Computed values

Mg6SbPN2 in I-42m by HSE => calculated band gap 1.96 eV
triclinic SiP3OF2 in P1, #1 by r2SCAN+rVV10 => density 2.14 g/cm³, cohesive energy 4.70 eV/atom
K2PtAs2 in Cmcm by HSE => calculated band gap 0.86 eV
rhombohedral K3Tl3As2 in R32, #155 by r2SCAN+rVV10 => volume 37.1 Å³ per atom